Y4C2F in #166 by HSE06 -> volume 19.1 Å³/atom
Fe3Ni4H in I4mm by r2SCAN -> volume 10.0 Å³/atom
Nb4CuSi in #124 by r2SCAN -> volume 16.2 Å³/atom
Ca3Pt4Al7 in #12 by r2SCAN -> volume 18.4 Å³/atom
AgMnVO4 in Pnma by r²SCAN+U -> volume 12.5 Å³/atom
YSb(PO4)2 in #119 by HSE06 -> volume 12.2 Å³/atom
SrMg2O3 in #71 by HSE06 -> volume 12.2 Å³/atom
ZrVO4 in #13 by r2SCAN -> volume 10.4 Å³/atom